Computed values

Nb3WMo4 (No. 123) / GGA-PBEsol / B0 248 GPa
NiFe2TiO6 (No. 146) / r²SCAN (remark: doubtful) / volume 10.1 Å³/atom
Ca2OsBiO6 (No. 148), biaxial ε∥ = -1%, (0001) plane / HSE06 / magnetization M 0.30 Bohr magnetons per atom
Hf2ZnC (No. 63) / r²SCAN / near-Fermi-level density of states (DOS, window half-width ≈ 0.2 eV) 0.374 states/eV per atom
UIr6Ge6 (No. 191) / GGA-PBEsol (remark: not the ground state) / near-EF spin polarization 46.70 %
RbTaP2O8 (No. 12), +1.5% [001] uniaxial strain / SCAN / volume 15.8 Å³/atom
HgCd3Te4 (No. 160) / r²SCAN / volume 35.3 Å³/atom
high-temperature barium metasilicate, external pressure of 6 GPa / r²SCAN / directional harmonic mean hole mass ⟨1/mh*⟩⁻¹ 4.010 m₀
PtIn2 (I4/mcm) / MACE-MPA-0 (machine-learned potential) / E_f -0.41 eV per atom
SbAs (antimony arsenide) (No. 51), Pmma-ordered, unlike-pair fraction 33% / PET-OMAD-S (machine-learned potential) (remark: doubtful: it includes the strain energy of another functional's geometry) / configurational energy (Imm2 ordering taken as zero) 69.61 meV per atom
Ni2InBi (No. 99) / GGA-PBEsol / lowest zone-center optical phonon frequency (negative if imaginary) 58.14 cm-1
CoNi3 (P-6m2), +1.5% biaxial strain in the (0001) plane, other dimensions held / LDA / mean Fermi velocity ⟨vF⟩ 2.406 10⁵ m/s / near-EF spin polarization -76.45 % / maximum local spin moment 1.659 μB / total energy per atom referenced to zero strain 8.617 meV per atom / mean in-plane normal stress in the tension-positive convention 8.448 GPa [experiment: unstrained CoNi3 (Fm-3m): ordered moment 1.9 μB (for Co, neutron diffraction)]